Computed values

Formula, Space group, Method, 400–700 nm absorption cross section per volume of a sphere in water in the small-particle limit [μm²/μm³], 700–1350 nm absorption cross section per volume of a sphere in water in the small-particle limit [μm²/μm³]
cubic TiNi4Ir, F-43m, r2SCAN meta-GGA, 9.4, 3.4
orthorhombic Tm2Ni2In, Cmmm, r2SCAN meta-GGA, 19, 5.9
Ba2Ag3AuIn4, P-4m2, r2SCAN meta-GGA, 31, 4.5
hexagonal Y3AgAl3Ge2, P-62m, r2SCAN meta-GGA, 12, 3.7
rhombohedral Y3Rh2Ir7, R-3m, r2SCAN meta-GGA, 11, 3.1
Sc2TiCo3, Cmmm, r2SCAN meta-GGA, 10, 6.0
cubic Rh7Zn, Fm-3m, r2SCAN meta-GGA, 9.3, 1.5
tetragonal MgPd5In4, P4/mmm, r2SCAN meta-GGA, 33, 2.0
orthorhombic Pd3Cu2Ga, Cmmm, r2SCAN meta-GGA, 21, 5.2
orthorhombic Sr2ZnAs, Amm2, r2SCAN+rVV10, 14, 8.3
Zr4RuIr3, I4/mmm, r2SCAN meta-GGA, 14, 5.5
orthorhombic ErRhGa, Pnma, r2SCAN meta-GGA, 16, 5.0
BaIn2Ge2, I4/mmm, r2SCAN meta-GGA, 14, 5.8
tetragonal RhCuSn4, I4_1/amd, r2SCAN meta-GGA, 13, 4.1
tetragonal Ca2Zn4AlSi3, P-4m2, r2SCAN meta-GGA, 9.0, 6.9
orthorhombic TaNb5Ru6, Cmmm, r2SCAN meta-GGA, 7.9, 4.4
orthorhombic SrMg5In2, Immm, r2SCAN meta-GGA, 12, 4.5
orthorhombic Sr2Rh3Ge5, Ibam, r2SCAN meta-GGA, 20, 6.6
tetragonal La2Pd4SnP3, P-4m2, r2SCAN meta-GGA, 17, 6.9
cubic Y2InTe4, Fd-3m, r2SCAN+rVV10, 8.6, 4.8
Ta2Nb5Pt, I4/mmm, r2SCAN meta-GGA, 13, 3.0
rhombohedral LaScAs2, R-3m, r2SCAN meta-GGA, 11, 4.3
orthorhombic TiOsSi, Ima2, r2SCAN meta-GGA, 8.6, 3.4
TiSeS, P21/m, r2SCAN+rVV10, 16, 3.6